First-principles data

With HSE06-D3(BJ)//r²SCAN+rVV10, we obtain for an inhibitor layer of phenol (bound by phenol → C6H5O* + H*, opening a bond of the surface) on a-Si3N4 slab terminated by NH2 (4.3 nm⁻²) and NH (4.3 nm⁻²) (1.16 nm² cell) (remark: r2SCAN+rVV10 missed its lab check on layers' densities and losses; one patch of a glass that a learned potential made; sensitive to the site; the slab has a lower form) a saturation coverage (until sites run out or further molecules gain over 0.6 eV less than the first) of 1.7 molecules per nm².

Calculations on an inhibitor layer of pivalic acid (bound by tBuCOOH + OH* → C5H9O2* + H2O) on amorphous SiO2 film surface with an areal OH density of 4.1/nm² (1.45 nm² cell) with rev-vdW-DF2//r²SCAN+rVV10 (remark: r2SCAN+rVV10 missed its lab check on layers' densities and losses; one patch of a glass that a learned potential made; the slab has a lower form) yield a saturation coverage (until sites run out or further molecules gain over 0.7 eV less than the first) of 2.8 molecules per nm².

Calculations on an inhibitor layer of (dimethylamino)trimethylsilane (bound by SiMe3(NMe2) → SiC5H14N* + ½ H2) on pristine TiN(100) (1.78 nm² cell) with r²SCAN+rVV10 (remark: this method missed its lab check on layers' densities and losses; its electronic state is in doubt; this layer may not form) yield a saturation coverage (until sites run out or further molecules gain over 0.5 eV less than the first) of 2.2 molecules per nm².

With rev-vdW-DF2//r²SCAN+rVV10, we obtain for an inhibitor layer of phenol (bound by phenol → C6H5O* + ½ H2) on clean (111) facet of Cu (1.48 nm² cell) (remark: r2SCAN+rVV10 missed its lab check on layers' densities and losses; the full layer is bonded otherwise than a lone molecule) a saturation coverage (until sites run out or further molecules gain over 0.5 eV less than the first) of 4.7 molecules per nm².